Formula  System  Functional  Remark  Result
the reaction Mo(PF3)6* → Mo(PF3)5* + PF3* on Si-terminated Mo3Si(110)  -  r2SCAN+rVV10//rev-vdW-DF2  this method puts whole depositions too far uphill; a ligand is bound by another atom than usual  energy change of the surface reaction, each species adsorbed on its own -1.19 eV
loss of one H atom from adsorbed CH3CCH to the surface, forming CH2CCH* and H*, on Si-terminated NiSi2(111)  -  RPBE//rev-vdW-DF2  not checked against measurements  energy change of the surface reaction, each species adsorbed on its own 0.44 eV
reaction Al(Me-amd)* → Al* + Me-amd* on Ru(0001)  Me-amd: N,N'-dimethylacetamidinate  rev-vdW-DF2  this method puts whole depositions too far uphill  energy change of the surface reaction, each species adsorbed on its own 0.23 eV
decomposition of adsorbed CCHCHCC to adsorbed CHCHCC and adsorbed atomic carbon on the Mo(111) surface  -  optB88-vdW//rev-vdW-DF2  not checked against measurements  energy change of the surface reaction, each species adsorbed on its own 0.16 eV
otherwise H-covered Si(001) with a (2×1) reconstruction  reaction AsH2* + H* → AsH* + H2(g) (elimination from an adsorbed fragment; the group's H leaves with the other site's H) at neighbouring atoms of two dimers in one row (Ge-AsH2 and Ge-H), A = 2.36 nm² per surface cell  RPBE//r2SCAN+rVV10  not checked against measurements  overall reaction energy, products separated 0.75 eV
the reaction SiH3Cl* → SiH2Cl* + H* on Si-terminated TaSi2(10-12)  -  rev-vdW-DF2  not checked against measurements  energy change of the surface reaction, each species adsorbed on its own -0.41 eV
cyclo[CCCHCHCHCH]_ads → cyclo[CCCCHCHCH]_ads + H_ads at the iridium (211) surface  -  r2SCAN+rVV10//rev-vdW-DF2  not checked against measurements  energy change of the surface reaction, each species adsorbed on its own -0.14 eV
amorphous TiO2 with 4.1 OH per nm²  reaction O-H* + HfCl4 → O-HfCl3* + HCl at a full inhibitor layer of 3-hexyne (bound by hexyne + H* → C6H11*; 2.7 per nm²), 1.46 nm² cell  r2SCAN+rVV10  not checked against measurements; one patch of a glass that a learned potential made; the separated products may be too high  overall reaction energy, separated reactants to separated products -0.38 eV
surface step RhCl(CO)2* + O* → RhCl(CO)* + CO2* on the (111) face of rhodium  -  RPBE//rev-vdW-DF2  this method puts whole depositions too far uphill  energy change of the surface reaction, each species adsorbed on its own -0.08 eV
SiHCl(ads) → SiCl(ads) + H(ads) on hexagonal MoSi2(10-11) (Si termination)  -  RPBE//rev-vdW-DF2  not checked against measurements  energy change of the surface reaction, each species adsorbed on its own -0.48 eV
amorphous SiO2 with 4.1×10¹⁴ OH/cm²  reaction O-H* + Zr(NMe2)4 → O-Zr(NMe2)3* + HNMe2 (Zr(NMe2)4 = tetrakis(dimethylamido)zirconium) at a full inhibitor layer of (dimethylamino)trimethylsilane (bound by SiMe3(NMe2) + H* → SiC3H9* + C2H7N; 2.8 per nm²), less one molecule per cell,, A = 1.45 nm² per cell  r2SCAN+rVV10  not checked against measurements; one patch of a glass that a learned potential made; the slab has a lower form  final-state energy with products adsorbed, relative to reactants at infinite separation -1.85 eV; overall reaction energy, separated reactants to separated products -0.97 eV
reaction Al(CH3CH(CH2)CH3)2(Cp)* → Al(CH3CH(CH2)CH3)(Cp)* + CH3CH(CH2)CH3* on Al-terminated γ-TiAl(110)  -  optB88-vdW//rev-vdW-DF2  this method puts whole depositions too far uphill  energy change of the surface reaction, each species adsorbed on its own -0.54 eV